DFT results

CdHgTe2 (11-20) surface (space group R3m), t_film = 7.1 Å | DFT (PBE) | calculated smallest direct gap 1.036 eV
MoNbS2Se2 (space group P-6m2), neutral molybdenum vacancy (V_Mo), 24-site supercell, all Δμ = 0 relative to the elemental phases | optB88-vdW (remark: doubtful: it includes the strain energy of another functional's geometry) | defect formation energy 4.61 eV
AlBMo MAB phase (001) surface (space group Cmcm), t_film = 6.2 Å | DFT (PBEsol) | work function 4.48 eV
GeLiTl (space group P6_3mc), tin dopant on a thallium site (Sn_Tl), 12.5% Sn doping | DFT (PBEsol) | lattice constant a 4.508 Å | lattice constant c 7.385 Å | mean distance from the doped site to its 10 nearest neighbours 3.045 Å | change in volume per atom 0.489 %
Ge4NbTi (space group C2), hafnium dopant on a titanium site (Hf_Ti), 1 in every 5 substituted | PET-OMat-S (machine-learned potential) | substitution energy -0.09 eV
Ta3MoWC5 (space group Imm2) | revPBE | energy of formation -0.34 eV/atom
O'3-NaNiO2 (space group C2/m) | r2SCAN meta-GGA | net moment 0.25 μB/atom
GdNi5 (space group P6/mmm) | WC | density of states within about 0.4 eV of the Fermi level 1.215 states/eV per atom | spin polarisation near the Fermi level -17.62 % | largest spin moment on one atom 6.893 μB